Calculated properties

Cu9Zr [C2/m]; r²SCAN; mean Bader basin volume V_Bader of Zr: 13.1 Å^3; mean Bader basin volume V_Bader of Cu: 12.5 Å^3
C14H4Cl2N2O6 [P21/c]; r²SCAN+rVV10; mean Bader basin volume V_Bader of C: 9.5 Å^3; mean Bader basin volume V_Bader of H: 5.9 Å^3; mean Bader basin volume V_Bader of O: 15.9 Å^3; mean Bader basin volume V_Bader of N: 6.2 Å^3; mean Bader basin volume V_Bader of Cl: 27.9 Å^3
Au2Cu3La2 [C2/m]; r²SCAN; mean Bader basin volume V_Bader of La: 22.5 Å^3; mean Bader basin volume V_Bader of Cu: 16.8 Å^3; mean Bader basin volume V_Bader of Au: 26.8 Å^3
IrSm3O7 [Pm]; r²SCAN; mean Bader basin volume V_Bader of Sm: 15.2 Å^3; mean Bader basin volume V_Bader of Ir: 11.4 Å^3; mean Bader basin volume V_Bader of O: 13.2 Å^3
Cs3V4O14Te2Cl [Pnnm]; r²SCAN+U; mean Bader basin volume V_Bader of Cs: 36.4 Å^3; mean Bader basin volume V_Bader of V: 7.8 Å^3; mean Bader basin volume V_Bader of Te: 19.3 Å^3; mean Bader basin volume V_Bader of Cl: 32.7 Å^3; mean Bader basin volume V_Bader of O: 17.0 Å^3
In9Cu4Ca11 [Cmmm]; r²SCAN; mean Bader basin volume V_Bader of Ca: 15.3 Å^3; mean Bader basin volume V_Bader of Cu: 25.0 Å^3; mean Bader basin volume V_Bader of In: 38.2 Å^3
Pd4MnLa2As3 [P-4m2]; r²SCAN; mean Bader basin volume V_Bader of La: 21.7 Å^3; mean Bader basin volume V_Bader of Mn: 13.8 Å^3; mean Bader basin volume V_Bader of Pd: 19.6 Å^3; mean Bader basin volume V_Bader of As: 20.1 Å^3
AuSi2As4 [I-42m]; r²SCAN; mean Bader basin volume V_Bader of Au: 26.7 Å^3; mean Bader basin volume V_Bader of Si: 13.3 Å^3; mean Bader basin volume V_Bader of As: 24.8 Å^3
In2BaGe [Cmcm]; r²SCAN; mean Bader basin volume V_Bader of Ba: 30.3 Å^3; mean Bader basin volume V_Bader of In: 30.9 Å^3; mean Bader basin volume V_Bader of Ge: 28.6 Å^3
Pt2ZrIn [P63/mmc]; r²SCAN; mean Bader basin volume V_Bader of Pt: 22.2 Å^3; mean Bader basin volume V_Bader of Zr: 13.9 Å^3; mean Bader basin volume V_Bader of In: 16.6 Å^3
Y3Te2Se [C2/m]; r²SCAN+rVV10; mean Bader basin volume V_Bader of Y: 17.0 Å^3; mean Bader basin volume V_Bader of Te: 40.0 Å^3; mean Bader basin volume V_Bader of Se: 32.1 Å^3
Ag5RbF8 [C2/m]; r²SCAN; mean Bader basin volume V_Bader of Rb: 24.9 Å^3; mean Bader basin volume V_Bader of Ag: 16.5 Å^3; mean Bader basin volume V_Bader of F: 13.4 Å^3
Ga2In3Mg8 [Cmmm]; r²SCAN; mean Bader basin volume V_Bader of Mg: 8.6 Å^3; mean Bader basin volume V_Bader of In: 43.7 Å^3; mean Bader basin volume V_Bader of Ga: 51.2 Å^3
Al3NiCa3Ge2 [P-62m]; r²SCAN; mean Bader basin volume V_Bader of Ca: 13.4 Å^3; mean Bader basin volume V_Bader of Ni: 24.8 Å^3; mean Bader basin volume V_Bader of Al: 16.1 Å^3; mean Bader basin volume V_Bader of Ge: 32.7 Å^3
GaRhCa [P4/nmm]; r²SCAN; mean Bader basin volume V_Bader of Ca: 15.4 Å^3; mean Bader basin volume V_Bader of Rh: 21.2 Å^3; mean Bader basin volume V_Bader of Ga: 26.5 Å^3
Ir3Ru3V2 [P-6m2]; r²SCAN; mean Bader basin volume V_Bader of V: 8.7 Å^3; mean Bader basin volume V_Bader of Ru: 14.3 Å^3; mean Bader basin volume V_Bader of Ir: 16.1 Å^3